Calculated properties

[LDA] CaO3 in Aea2: electron effective mass = 1.34 mₑ
[PBEsol] Cs2AuInH6 in Cm (remark: doubtful): electron effective mass = 0.71 mₑ
[LDA] lead zirconate titanate 50/50 in Cm: electron effective mass = 0.64 mₑ
[HSE06] Na2ZnSiTe4 in I-4: electron effective mass = 1.33 mₑ
[LMBJ] Sc2YN3 in Pmmn (remark: doubtful): electron effective mass = 0.31 mₑ
[r2SCAN] Li4OCl2 in I4/mmm: electron effective mass = 0.54 mₑ
[rev-vdW-DF2] BaSrZnAsSb in Pm (remark: doubtful: the gap is so narrow that the bands may be inverted): electron effective mass = 0.51 mₑ
[LDA] Mg3Hg2ZnTe6 in P3m1: electron effective mass = 0.05 mₑ
[r2SCAN] Mg5SSe4 in Immm (remark: doubtful): electron effective mass = 0.31 mₑ
[mBJ] MgTlAsCl6 in P312: electron effective mass = 2.59 mₑ
[rev-vdW-DF2] Rb2KIrBr6 in Fm-3m: electron effective mass = 0.58 mₑ
[WC] Ca2Ga4SO7 in R3m: electron effective mass = 0.28 mₑ
[WC] MgGeN2 in R-3m: electron effective mass = 0.40 mₑ
[HSE06] GaIn3As2PSb in Cm: electron effective mass = 0.03 mₑ
[PBEsol] ordered In0.2Al0.8Sb in I-4 (remark: doubtful): electron effective mass = 0.16 mₑ
[PBEsol] Na4RaP2 in R-3m: electron effective mass = 0.10 mₑ